TaNb₄N₅ (space group Amm2, orthorhombic) by GGA-PBEsol => incompressibility 343 GPa
BaMgAsH (space group P3m1) by GGA-PBEsol => ΔE_f -0.85 eV atom⁻¹
SrPdAuSi₂ (space group I-4m2, tetragonal), +2.4% [110] uniaxial strain by GGA-PBEsol => N(E) within ~0.2 eV of E_F 0.439 states/eV per atom, strain energy per atom 2.409 meV per atom, uniaxial tensile stress (negative in compression) 1.772 GPa
Mg₄CdS₅ (space group R3m, rhombohedral) by DFT-LDA => hole effective mass (harmonic mean over directions) 0.547 m_0
Zr₄RuCu (space group Cmmm, orthorhombic) by r2SCAN+rVV10 => volume 19.0 A^3/atom
Mg₃ZnO₄ (space group P3m1, trigonal), +1.5% biaxial strain parallel to (0001) by DFT-LDA => calculated electronic band gap 2.11 eV
Nb₂WTiC₄ (space group Cm, monoclinic) by GGA-PBEsol => elastic Debye temperature θ_D 563.3 K
Ta2AuMg (space group P4/mmm) by rVV10 => N(E) within ~0.2 eV of E_F 0.733 states/eV per atom, average Fermi velocity 4.494 10⁵ m/s
NbIrCo₂ (space group P4/mmm, tetragonal), +1.6% biaxial strain parallel to (110) by r²SCAN => N(E) within ~0.2 eV of E_F 0.641 states/eV per atom, average Fermi velocity 3.578 10⁵ m/s, isotropically averaged Drude plasma energy 4.583 eV, directionally averaged resistivity–mean free path product 11.09 10⁻¹⁶ Ω m², strain energy per atom 11.27 meV per atom, mean in-plane stress σ_∥ (positive = tensile) 8.602 GPa
HfAl₅ (space group Cmmm, orthorhombic) by PET-OMat-S (machine-learned potential) => lowest zone-center optical phonon frequency (negative if imaginary) 151.0 cm^-1
Au₃Ag₄ (space group Immm, orthorhombic) by GGA-PBEsol => elastic Debye temperature θ_D 203.1 K
Tl₂HgSiSe₄ (space group I-42m, tetragonal), shear strain of +2.4% between the [110] and [001] directions by GGA-PBEsol => lowest zone-center optical phonon frequency (negative if imaginary) 23.83 cm^-1
Hf₃S₄Te₂ (space group C2/m, monoclinic) by rVV10 => ΔE_f -1.35 eV atom⁻¹
BiTeF (space group P6₃mc, hexagonal), +1% biaxial strain parallel to (0001) by PET-MAD-S 1.6 (machine-learned potential) (remark: without LO-TO splitting) => top zone-centre optical mode 209 cm^-1
Na2SrSiO4 (space group I-42m) by GGA-PBEsol (remark: without LO-TO splitting) => top zone-centre optical mode 847 cm^-1
ZrSn₂S₂Se₄ (space group C2/m, monoclinic) by vdW-DF3-opt1 => volume 24.6 A^3/atom
MgRhSi (space group P-62m, hexagonal) by PET-MAD-S 1.6 (machine-learned potential) => ΔE_f -0.60 eV atom⁻¹
MgZn3STe2Se (space group Pmm2) by GGA-PBEsol (remark: doubtful) => average ε_∞ 7.253, static refractive index n(0) averaged over directions 2.693
Al₅P₃As₂ (space group R3m, rhombohedral), +2.4% biaxial strain parallel to (0001) by GGA-PBEsol => strain energy per atom 12.78 meV per atom, mean in-plane stress σ_∥ (positive = tensile) 3.908 GPa
WPt₂In (space group P4/mmm, tetragonal) by HSE12s+SOC => N(E) within ~0.2 eV of E_F 0.423 states/eV per atom
Cu₂GaAlO₄ (space group P-3m1, trigonal), at 4 GPa by PET-OMAD-S (machine-learned potential) => average lattice thermal conductivity at room temperature 26.75 W/m·K, lattice thermal conductivity perpendicular to the c axis at room temperature 26.99 W/m·K, c-axis lattice thermal conductivity at room temperature 26.26 W/m·K, orientation-averaged phonon thermal conductivity at room temperature for isotopically pure material 27.13 W/m·K
V₅Mo (space group P-3m1, trigonal), (0001) biaxial strain, ε_∥ = +2.4%, ε_⊥ = 0 by r2SCAN+D3(BJ)-ATM => N(E) within ~0.2 eV of E_F 1.431 states/eV per atom, strain energy per atom 20.52 meV per atom, mean in-plane stress σ_∥ (positive = tensile) 9.455 GPa
Al₃B₂P₅ (space group R3m, rhombohedral) by HSE (remark: doubtful: it includes the strain energy of another functional's geometry) => ΔE_f -0.34 eV atom⁻¹
Si₇C (space group P-4m2, tetragonal) by GGA-PBEsol => volume 17.3 A^3/atom